First-principles data

When HfTiNi2Sn2 (Pmn21) (+4.5% biaxial strain in the (100) plane, other dimensions held) is calculated with GGA-PBE, the mean nearest-neighbour distance is 2.658 Å, the shortest center-to-vertex distance in the Hf coordination polyhedron is 2.665 Å and the distance from Hf to its farthest first-shell neighbor is 2.764 Å.

We ran GGA-PBE on NiHfSi2 (Pmma) (at the lattice parameters of HfPtSi2) and found that its mean nearest-neighbour distance is 2.505 Å and its average distance from the Ni site to its 6 nearest neighbors is 2.531 Å.

We ran GGA-PBE on ordered In1.5Al0.5O3 (R3) ([1-100]–[0001] shear strain: +1.8%) and found that its mean nearest-neighbour distance is 2.014 Å, its shortest center-to-vertex distance in the In coordination polyhedron is 2.124 Å and its distance from In to its farthest first-shell neighbor is 2.337 Å.

When ordered Si0.25Ge0.75C (P-43m) (biaxially strained by +3% in the (111) plane, cell otherwise fixed) is calculated with GGA-PBEsol, the mean nearest-neighbour distance is 1.953 Å, the shortest center-to-vertex distance in the C coordination polyhedron is 1.913 Å and the distance from C to its farthest first-shell neighbor is 2.021 Å.

We ran GGA-PBE on a two-dimensional crystal of GaS and found that its mean nearest-neighbour distance is 2.375 Å, its thickness t measured between outermost atomic centres is 5.144 Å, its length of lattice vector a is 3.662 Å, its length of lattice vector b is 21.75 Å and its average distance from the S site to its 3 nearest neighbors is 2.382 Å.

When Hf2NbTiO8 (P-42m) (+1.5% biaxial strain in the (001) plane, other dimensions held) is calculated with GGA-PBEsol (remark: doubtful: the cells may be in different spin or electronic states, so their differences needn't come from the stated change), the mean nearest-neighbour distance is 1.965 Å, the shortest center-to-vertex distance in the Ti coordination polyhedron is 1.879 Å and the distance from Ti to its farthest first-shell neighbor is 1.879 Å.

We ran GGA-PBEsol on β-ZnP2O6 (biaxially strained by +2% in the (001) plane, cell otherwise fixed) and found that its mean nearest-neighbour distance is 1.566 Å, its shortest center-to-vertex distance in the O coordination polyhedron is 1.491 Å and its distance from O to its farthest first-shell neighbor is 1.613 Å.

We ran DFT-LDA on Li8TiO6 (P63cm) (on the lattice of Li8SiO6) and found that its mean nearest-neighbour distance is 1.841 Å and its average distance from the Ti site to its 4 nearest neighbors is 1.789 Å.

We ran r²SCAN on BaSb2 (P21/m) (biaxially strained by +3% in the (001) plane, cell otherwise fixed) and found that its mean nearest-neighbour distance is 3.153 Å, its shortest center-to-vertex distance in the Sb coordination polyhedron is 2.931 Å and its distance from Sb to its farthest first-shell neighbor is 2.957 Å.

When Ta2AlLuO8 (P2) (at the lattice parameters of LuScTa2O8) is calculated with GGA-PBEsol, the mean nearest-neighbour distance is 1.977 Å and the average distance from the Al site to its 6 nearest neighbors is 2.017 Å.

We ran r²SCAN on PtHfSi2 (Pmc21) (biaxially strained by -3.6% in the (010) plane, cell otherwise fixed) and found that its mean nearest-neighbour distance is 2.497 Å, its shortest center-to-vertex distance in the Pt coordination polyhedron is 2.418 Å and its distance from Pt to its farthest first-shell neighbor is 2.552 Å.

When CdY2Se4 (Fd-3m) (at the lattice parameters of Y2ZnSe4) is calculated with GGA-PBEsol, the mean nearest-neighbour distance is 2.627 Å and the average distance from the Cd site to its 4 nearest neighbors is 2.567 Å.

We ran GGA-PBEsol on NiCo2Ru3 (P-3m1) (at the lattice parameters of Fe3Co2Ni) and found that its mean nearest-neighbour distance is 2.397 Å and its average distance from the Ru site to its 8 nearest neighbors is 2.427 Å.

We ran GGA-PBEsol on Zr3Si3N8 (R3) (biaxially strained by -4.5% in the (0001) plane, cell otherwise fixed) and found that its mean nearest-neighbour distance is 1.792 Å, its shortest center-to-vertex distance in the Zr coordination polyhedron is 1.981 Å and its distance from Zr to its farthest first-shell neighbor is 2.217 Å.

We ran GGA-PBEsol on TiSi2O6 (C2) (on the lattice of Si2GeO6) and found that its mean nearest-neighbour distance is 1.644 Å and its average distance from the Ti site to its 4 nearest neighbors is 1.801 Å.

When ordered Ge1.5Si1.5N4 (Pm) (biaxially strained by -3% in the (001) plane, cell otherwise fixed) is calculated with GGA-PBE, the mean nearest-neighbour distance is 1.748 Å, the shortest center-to-vertex distance in the Si coordination polyhedron is 1.718 Å and the distance from Si to its farthest first-shell neighbor is 1.748 Å.

We ran PBE+D3(BJ) on ordered SnS1.75Se0.25 (Pm) (+3% [100] uniaxial strain, lateral dimensions fixed) and found that its mean nearest-neighbour distance is 2.600 Å, its shortest center-to-vertex distance in the Sn coordination polyhedron is 2.589 Å and its distance from Sn to its farthest first-shell neighbor is 2.730 Å.

We ran PBE+D3(BJ) on GaSb3SeTe5 (Pm) (at the lattice parameters of InSb3SeTe5) (remark: doubtful: the cells may differ in a second way, such as a distortion that only some of them made, so their differences needn't come from the stated change) and found that its mean nearest-neighbour distance is 2.889 Å and its average distance from the Ga site to its 6 nearest neighbors is 2.959 Å.

We ran GGA-PBEsol on BaSrHgAs2 (P3m1) (+4.5% uniaxial strain along [1-100], other dimensions held) and found that its mean nearest-neighbour distance is 3.027 Å, its shortest center-to-vertex distance in the Sr coordination polyhedron is 3.073 Å and its distance from Sr to its farthest first-shell neighbor is 3.777 Å.

We ran DFT-LDA on ZnHgCdSe3 (Imm2) (at the lattice parameters of CdHgZnS3) and found that its mean nearest-neighbour distance is 2.410 Å and its average distance from the Se site to its 4 nearest neighbors is 2.443 Å.

When a two-dimensional crystal of GeSb2Se2Te2 (in-plane strain: -0.75%, biaxial) is calculated with GGA-PBEsol, the mean nearest-neighbour distance is 2.838 Å, the thickness t measured between outermost atomic centres is 10.70 Å, the shortest center-to-vertex distance in the Te coordination polyhedron is 2.947 Å and the distance from Te to its farthest first-shell neighbor is 3.123 Å.

We ran GGA-PBEsol on a sheet of GeGa2Te4 (on the lattice of GeSb2Te4) and found that its mean nearest-neighbour distance is 2.811 Å, its thickness t measured between outermost atomic centres is 9.681 Å and its average distance from the Ga site to its 6 nearest neighbors is 2.893 Å.

We ran rVV10 on Pt3S4Se2 (P-3m1) (biaxially strained by +3% in the (0001) plane, cell otherwise fixed) and found that its mean nearest-neighbour distance is 2.504 Å, its shortest center-to-vertex distance in the S coordination polyhedron is 2.482 Å and its distance from S to its farthest first-shell neighbor is 2.495 Å.

When ordered In0.8Al0.2As (I-4) (at the lattice parameters of In4AlP5) is calculated with GGA-PBE, the mean nearest-neighbour distance is 2.484 Å and the average distance from the As site to its 4 nearest neighbors is 2.540 Å.